Simulation summary

- AlPO4 [P-43n]: HSE06 hybrid DFT calculated band gap 7.49 eV; vs observed: AlPO4 (phase not stated): optical gap 8.1 eV
- K2O [C2/m]: DD-RSH-CAM calculated band gap 1.03 eV
- IrSiTe [P2₁/c], spin polarisation off: r2SCAN+rVV10 calculated band gap 1.14 eV
- K₂ReCl₂F₄ [Pnma]: r2SCAN meta-GGA calculated band gap 2.15 eV
- silica [P3₁21]: r2SCAN+rVV10 calculated band gap 6.59 eV; vs observed: band gap 9.0 eV (quartz, approximate)
- Rb₂CuPd₂S₄ [Cmcm]: HSE06 hybrid DFT calculated band gap 1.37 eV
- AlAsS₃ [C2/m]: HSE06 hybrid DFT calculated band gap 2.00 eV
- Ca2Fe2TaN5 [C2]: HSE06 hybrid DFT calculated band gap 2.30 eV